Calculated properties

## SiBrCH3 adsorbed on tetragonal MoSi2(110) with mixed Mo/Si termination
RPBE//rev-vdW-DF2 results
remark: the same calculation in rev-vdW-DF2 missed its lab check; some starts fell apart, so it may be short-lived
E_f (vs. CH4(g), SiH4(g), HBr(g), H2(g)): -0.62 eV

## wurtzite aluminum nitride, Au(Al) center, neutral, 2 unpaired electrons
r2SCAN + T-matrix results
remark: not checked against measurements; leaves out scattering by the defect's spin or reorientation; rough, as its electronic state depends on the k-points
lowest phonon scattering resonance frequency (sharp or broad) from phase-shift analysis: 1.7 THz